At the GFN1-xTB (tight binding) level, SnSi4Ge5 (I-4m2) (-1.5% biaxial strain in the (001) plane) (remark: doubtful: the gap is so narrow that the bands may be inverted) shows a CBM effective mass of 0.33 m₀. At the optB88-vdW level, GeZr2O6 (C222) shows a CBM effective mass of 0.68 m₀. At the PBE level, NaScTe2 (I4/mcm) (at 1 GPa) shows a CBM effective mass of 0.62 m₀. At the PBEsol level, La2YAl3O9 (P4/mmm) shows a CBM effective mass of 0.51 m₀. According to PBE+D3(BJ), SnSSe (Cm) has a CBM effective mass of 0.40 m₀. According to revPBE, CsI (Fm-3m) has a CBM effective mass of 0.36 m₀. Experimentally, CsI (CsCl type, Pm-3m) has an electron mass of 0.42 m_e (band mass, not polaron mass). According to GLLB-SC, high quartz (silicon dioxide) has a CBM effective mass of 0.57 m₀. Experiment gives SiO2 (amorphous) an electron mass of 0.5 m_e (film, tunnelling effective mass, thermally grown thin oxide, Fowler-Nordheim tunnelling). According to PBE+D3(BJ), Ga8Se7S (P3m1) (at 0.5 GPa) has a CBM effective mass of 0.12 m₀. According to PBE, cubic strontium hafnate (at 8 GPa) has a CBM effective mass of 0.47 m₀. According to PBE+D3(BJ), HfSSe (C2/m) (+2.25% shear strain between [010] and [001]) has a CBM effective mass of 0.41 m₀. According to PBE, La2YLuO6 (P3m1) (-2% biaxial strain in the (0001) plane) has a CBM effective mass of 1.67 m₀. According to PBE, InGa3N4 (Pm) has a CBM effective mass of 0.10 m₀. According to PBEsol, SrBa2F6 (P-3m1) has a CBM effective mass of 0.49 m₀. At the PBEsol level, a sheet of Hf3Zr2S10 (+1.5% uniaxial strain along a shortest lattice vector, other dimensions held) (remark: doubtful) shows a CBM effective mass of 0.49 m₀. At the PBEsol level, TlAlTi2S6 (Pmm2) (remark: doubtful) shows a CBM effective mass of 0.89 m₀. According to PBE, ScAl3O6 (P-3m1) (at 12 GPa) has a CBM effective mass of 1.87 m₀. According to PBEsol, CdZnSnGeO6 (R3) (+3.6% shear strain between [0001] and [1-100]) has a CBM effective mass of 0.19 m₀. According to PBEsol, HfTi2O6 (P-3m1) has a CBM effective mass of 1.16 m₀. At the GFN1-xTB (tight binding) level, MoWSSe3 (P3m1) (-1.5% uniaxial strain along [0001]) (remark: doubtful: it relaxed to a cell whose proportions differ from the given one's by over 8%) shows a CBM effective mass of 0.92 m₀. According to PBEsol, Sc2LuAlO6 (P-6m2) has a CBM effective mass of 0.59 m₀. At the r2SCAN level, a sheet of germanium phosphide (-0.5% biaxial strain in its plane) shows a CBM effective mass of 0.27 m₀. At the PBE level, Sc3AlO6 (R3) (on the lattice of AlIn3O6) (remark: doubtful) shows a CBM effective mass of 3.01 m₀. According to PBEsol, Ga3AlAs3Sb (Amm2) (remark: doubtful: the gap is so narrow that the bands may be inverted) has a CBM effective mass of 0.04 m₀. At the r2SCAN level, bixbyite In2O3 (Ia-3) shows a CBM effective mass of 0.20 m₀. When it is measured, the electron mass is 0.3 m_e (cubic). At the GFN1-xTB (tight binding) level, willemite-II silicon nitride (+1.2% biaxial strain in the (111) plane) shows a CBM effective mass of 0.78 m₀. Experiment gives Si3N4 (amorphous) an electron mass of 0.5 m_e (film, approximate value). At the PBEsol level, yttrium orthoaluminate (Imma) shows a CBM effective mass of 0.74 m₀. At the PBEsol level, Pb2NiMoO6 (Fm-3m) (remark: doubtful) shows a CBM effective mass of 0.64 m₀. At the WC level, Pb3ZrTi2O9 (Cm) (+1% biaxial strain in the (001) plane, other dimensions held) (remark: doubtful) shows a CBM effective mass of 0.90 m₀. According to r²SCAN+D3(BJ), tantalum(V) oxide (Pmmn) (-1.5% biaxial strain in the (100) plane) has a CBM effective mass of 0.44 m₀. According to r2SCAN, SrGe6N8 (Imm2) (on the lattice of SrSi6N8) has a CBM effective mass of 1.10 m₀. At the PBE level, GeCP2H5I3 (Amm2) (on the lattice of SnCP2H5I3) shows a CBM effective mass of 0.46 m₀. According to SCAN, Ca3Zr2O7 (I4/mmm) has a CBM effective mass of 0.56 m₀.